Computed values

Calculations on Al2BP2As [I-4m2] (-0.8% isotropic strain within the (001) plane) with HSE06 hybrid DFT yield a calculated band gap of 1.49 eV.
With HSE06 hybrid DFT, we obtain for Au2Cu3In [P-6m2] (lattice parameters set to Au2Ag3In values) a calculated band gap of 0.00 eV.
Measurements on In0.5Al0.5N (alloy, wurtzite, P63mc) find an optical gap of 2.56 eV (film, sputtered on sapphire, degenerate n-type 10^20-10^21 cm-3, Burstein-Moss shifted). Calculations on ordered In0.5Al0.5N [P3m1] (-1% isotropic strain within the (11-20) plane) with DFT-LDA yield a calculated band gap of 1.02 eV.
Calculations on Na2Ga2OSe3 [C2] (+0.5% uniaxial strain parallel to [010]) with HISS+SOC yield a calculated band gap of 3.21 eV.
With DD-r2SCANH, we obtain for ordered CaCu2Te1.5Se0.5 [Cm] (under 6 GPa pressure) a calculated band gap of 1.84 eV.
Experimentally, SiC (4H, P63mc) has a band gap of 3.26 eV (300 K). Calculations on SiC [Pmm2] with r2SCAN meta-GGA yield a calculated band gap of 0.74 eV.
With r2SCAN meta-GGA, we obtain for V4FeW3 [Im-3m] a calculated band gap of 0.00 eV.
With ωB97X, we obtain for MgZnSe2 [R-3m] (-1.2% biaxial strain in the (10-10) plane) a calculated band gap of 5.48 eV.
With DFT (PBEsol), we obtain for ScGe [Cmcm] (+1.6% biaxial strain in the (001) plane, other dimensions held) a calculated band gap of 0.00 eV.
Calculations on TiIrBi [F-43m] (on the lattice of TiCoBi) with TPSSh yield a calculated band gap of 1.60 eV.
With B3LYP+SOC, we obtain for Hf2SnS3Se3 [P3m1] (-1.5% isotropic strain within the (0001) plane) a calculated band gap of 0.90 eV.
Calculations on Cs2LiInCl6 [P-3m1] with HSE06 hybrid DFT yield a calculated band gap of 5.08 eV.
Calculations on ordered In0.25Ga0.5Al0.25Sb [R3m] with r2SCAN meta-GGA yield a calculated band gap of 0.29 eV.
Experimentally, unstrained Zn3In2O6 (lamellar, wurtzite-type ZnO slabs interspersed with InO3 lamella, R-3m) has a band gap of 2.6 eV. With optB88-vdW, we obtain for Zn3In2O6 [R3m] (+1.5% isotropic strain within the (0001) plane) a calculated band gap of 0.74 eV.
With GW (G0W0@r2SCAN), we obtain for ordered Hf0.25Zr0.5Ti0.25O2 [I-42m] a calculated band gap of 5.57 eV.
Calculations on Ba3NiO4 [R-3c] (-2.4% uniaxial strain parallel to [11-20]) with HSE06 hybrid DFT yield a calculated band gap of 3.48 eV.